crystal  theory  remark  energy change of the surface reaction, each species adsorbed on its own [eV]
cyclo[C(C(C)(CH2))CH(O)CHC(C)CHCH]* + O* → cyclo[C(C(C)(CH2))CH(O)CC(C)CHCH]* + OH* on Ru(0001)  r²SCAN+rVV10//rev-vdW-DF2  not checked against measurements  1.68
the reaction Mo(N(CH3)2)4* → Mo(CH3NCH2)(N(CH3)2)3* + H* on Mo(111)  RPBE//rev-vdW-DF2  this method puts whole depositions too far uphill  -0.78